According to transition-state theory on optB88-vdW//r2SCAN+rVV10, H2O adsorbed on a full inhibitor layer of aniline (bound by aniline + OH* → C6H6N* + H2O; 4.2 per nm²) on amorphous HfO2 with 6.7 OH per nm² (1.19 nm² cell, gas at 10 Pa) (remark: r2SCAN+rVV10 missed its lab check on layers' densities and losses; one patch of a glass that a learned potential made) has a log10 of the equilibrium fractional coverage by the intact molecule, ignoring reactions (250 °C) of -3.4.